Calculated properties

LaFeGa5 (P4/mmm, #123) by LDA (remark: not the ground state; doubtful: it includes the strain energy of another functional's geometry) -> ΔE_f -0.4 eV atom⁻¹